SevenNet-0 (machine-learned potential) run on RhIn2 in I4/mcm finished: mean atomic volume = 21 Å³/atom
mBEEF run on RbMg3ZnPAs2 in Pmm2 finished: mean atomic volume = 25 Å³/atom
PBEsol run on Sr6In2GaSi3 in C2 finished: mean atomic volume = 30 Å³/atom
PET-OMAD-S (machine-learned potential) run on BaSrSi in Pnma finished: mean atomic volume = 34 Å³/atom
r²SCAN run on HfZr2Pt3Ni3Zn3 in Imm2 finished: mean atomic volume = 15 Å³/atom
BEEF-vdW run on Mg2RhAl3 in R-3m finished: mean atomic volume = 17 Å³/atom
r²SCAN run on HgPbCl6 in R-3 finished: mean atomic volume = 27 Å³/atom
PBEsol run on NbPt in Pmma finished: mean atomic volume = 16 Å³/atom